formula, symmetry, functional, ΔHf [eV per atom]
LuAgSi (lutetium silver silicide), P-62m, MACE-MPA-0 (machine-learned potential), -0.57